Calculated properties

compound	space group	theory	result
Hf5MnZn4	P4/mmm	DFT (r2SCAN)	ε″ (interband, 0.5 eV) 39; ε″ (interband, 0.75 eV) 28; ε″ (interband, 1 eV) 28; ε″ (interband, 1.25 eV) 21; ε″ (interband, 1.5 eV) 22; ε″ (interband, 2 eV) 26
La3IrNSe	P21/m	r²SCAN+rVV10	ε″ (interband, 3 eV) 9.3; ε″ (interband, 5 eV) 8.8
Y3Pd8Ag	R3m, no. 160	DFT (r2SCAN)	ε″ (interband, 3 eV) 11; ε″ (interband, 5 eV) 6.9
MgIr	Cmmm	DFT (r2SCAN)	ε″ (interband, 3 eV) 12; ε″ (interband, 5 eV) 8.4
Ba3Ga2Si4	C2/m, no. 12	DFT (r2SCAN)	ε″ (interband, 0.5 eV) 28; ε″ (interband, 0.75 eV) 27; ε″ (interband, 1 eV) 21; ε″ (interband, 1.25 eV) 14; ε″ (interband, 1.5 eV) 8.3; ε″ (interband, 2 eV) 7.1
Sr2NiCuAl4	Amm2, no. 38	DFT (r2SCAN)	ε″ (interband, 3 eV) 12; ε″ (interband, 5 eV) 5.2
CaAuGa2Al	Imm2	DFT (r2SCAN)	ε″ (interband, 0.5 eV) 24; ε″ (interband, 0.75 eV) 13; ε″ (interband, 1 eV) 13; ε″ (interband, 1.25 eV) 15; ε″ (interband, 1.5 eV) 18; ε″ (interband, 2 eV) 30
NaIr2Ga2	P4/mbm, no. 127	DFT (r2SCAN)	ε″ (interband, 0.5 eV) 54; ε″ (interband, 0.75 eV) 35; ε″ (interband, 1 eV) 38; ε″ (interband, 1.25 eV) 32; ε″ (interband, 1.5 eV) 20; ε″ (interband, 2 eV) 14